First-principles data

Within r²SCAN, one H atom captured in an O vacancy in a-InWZnO_x (In:W:Zn = 3:1:2) (remark: a learned potential made the glass; not checked against measurements; the RPA puts such levels lower in energy; single trapped electrons weren't searched, and may be lower in hybrids; at some sites another trap is over 1 eV lower) is found to have a transition energy E(+1/-1), standard deviation over sites of 0.29 eV and a site-to-site variation (standard deviation) of the +1/-1 level, after any energetically favorable hop at each charge of 0.31 eV.